Calculated properties

m-HfO2(-111), clean surface, reaction Hf* + NbCl5(g) → [1 Nb in Hf's place, with 1 Cl adsorbed]* + HfCl4(g) at a top Hf atom (originally bonded to 6 O), surface unit cell of 1.31 nm² by r2SCAN+rVV10 (remark: not checked against measurements) → reaction energy for the conversion step -1.10 eV
bare amorphous Al2O3 surface, reaction Al* + NbCl5(g) → [1 Nb in Al's place, with 2 Cl adsorbed]* + AlCl3(g) at a top Al atom (originally bonded to 3 O), surface unit cell of 1.11 nm² by HSE06-D3(BJ)//r2SCAN+rVV10 (remark: not checked against measurements; one patch of a glass that a learned potential made) → reaction energy for the conversion step -1.96 eV